DFT results

Fe3CoB2 (space group Fmm2) by WC (remark: doubtful: it includes the strain energy of another functional's geometry) → enthalpy of mixing ΔH_mix from the I4/mcm end members Fe2B and Co2B -8.660 meV/atom